Simulation summary

At the r2SCAN+rVV10 level, Ba$_3$P$_2$S$_8$ [C2/c] shows a density of 3.66 g/cm³, an energy above competing phases of -44 meV/atom and a cohesive energy of 4.47 eV/atom.
At the DFT-r2SCAN level, Cs3Li3As2 [P-3m1] shows a volume of 36 Å³ per atom.
At the DFT-r2SCAN level, Mn$_2$O$_3$ [Pmma] shows a density of 5.22 g/cm³, an energy above competing phases of 77 meV/atom, a cohesive energy of 4.99 eV/atom and a states at Fermi level of 0.04 per eV per atom. Measurements on Mn2O3 (Ia-3) find a cohesive energy of 2267.9 kJ/mol (enthalpy of atomisation at 298 K). Measurements on Mn2O3 (bixbyite, Tl2O3 type, Ia-3) find a density of 5.032 g/cm³ (298 K, X-ray density).
At the DFT-r2SCAN level, LiHf$_2$N [P6$_3$/mmc] shows a formation energy of -0.8 eV per atom.
At the DFT-r2SCAN level, CaBeC [P4$_2$/mmc] shows a density of 2.29 g/cm³, a cohesive energy of 4.50 eV/atom and a states at Fermi level of 0.199 per eV per atom.
According to DFT-r2SCAN, Li4FeSbO6 [C2] has a largest atomic moment of 3.92 μB, a magnetisation of 0.00 T and a lead of parallel spins over the best other order of -4 meV per magnetic atom.
At the r2SCAN+rVV10 level, Bi(OH)F2 [P1] shows a density of 7.23 g/cm³, an energy above competing phases of 20 meV/atom and a cohesive energy of 3.88 eV/atom.
At the DFT-HSE06 level, Li2Be(NH2)4 [C2] shows a volume of 8 Å³ per atom.